Simulation summary

## PbMg8Si7F48 (101) (space group P1)
DFT-r2SCAN results
surface energy γ: 0.36 J m⁻²

## Ta2Co2GeSi (201) (space group P-4m2), spin-paired calculation
DFT-r2SCAN results
remark: may be polar
surface energy γ: 2.90 J m⁻²

## Ru2TaIn (111) (space group Fm-3m)
r2SCAN+rVV10 results
surface energy γ: 3.26 J m⁻²

## MgSc2NbN4 (space group Cmmm), (010) surface
DFT-r2SCAN results
surface energy γ: 1.37 J m⁻²

## SnTe2 (space group Pa-3), (100) surface
DFT-r2SCAN results
surface energy γ: 0.08 J m⁻²

## Al2CO (space group Pna21), (110) surface
DFT-r2SCAN results
remark: may be polar
surface energy γ: 1.94 J m⁻²

## La6Hf10SnSe6S20 (001) (space group C2/m)
DFT-r2SCAN results
surface energy γ: 0.12 J m⁻²

## CsPa3O2N4 (0001) (space group P-3m1)
DFT-r2SCAN results
surface energy γ: 0.40 J m⁻²

## ZrMnFe (011) (space group Imma)
DFT-r2SCAN results
surface energy γ: 2.06 J m⁻²

## ThNi2Ir3 (10-10) (space group P6/mmm), spin-paired calculation
DFT-r2SCAN results
surface energy γ: 2.47 J m⁻²

## Cs2Hg2I4Br2·H2O (space group Pc), (010) surface
r2SCAN+rVV10 results
surface energy γ: 0.17 J m⁻²

## B3AsP2 (110) (space group Cmc21)
DFT-r2SCAN results
surface energy γ: 1.52 J m⁻²

## Rb4La4Ta6ReSbO28 (11-1) (space group Cm)
DFT-r2SCAN results
remark: may be polar
surface energy γ: 0.79 J m⁻²

## Ca6Ag2SnTe3 (010) (space group C2/m)
r2SCAN+rVV10 results
remark: perhaps lowered by a distortion
surface energy γ: 0.59 J m⁻²

## Cs8W3TeO16 (111) (space group Pm)
DFT-r2SCAN results
surface energy γ: 0.24 J m⁻²

## Mg3CdV4F16 (010) (space group Cmm2)
r2SCAN+U results
surface energy γ: 0.74 J m⁻²

## Ba2Pt3O8 (space group C2/m), (100) surface
DFT-r2SCAN results
surface energy γ: 0.63 J m⁻²

## Rb6Cu3MnTa2Se4S8 (011) (space group Fddd)
DFT-r2SCAN results
surface energy γ: 0.16 J m⁻²

## CuZn23O24 (201) (space group C2/m)
DFT-r2SCAN results
surface energy γ: 1.02 J m⁻²

## CsAlAs4 (112) (space group Pnma)
DFT-r2SCAN results
surface energy γ: 0.50 J m⁻²

## Nd2Ni2Sn (013) (space group Immm), spin-paired calculation
DFT-r2SCAN results
surface energy γ: 1.21 J m⁻²

## Ti4CuAu3 (space group Pmma), (001) surface
DFT-r2SCAN results
surface energy γ: 1.66 J m⁻²

## Hf2NiRuSb2 (space group I-42d), (110) surface, no spin
DFT-r2SCAN results
surface energy γ: 1.77 J m⁻²

## CoAl3 (31-1) (space group C2/m), spin-paired calculation
DFT-r2SCAN results
surface energy γ: 1.67 J m⁻²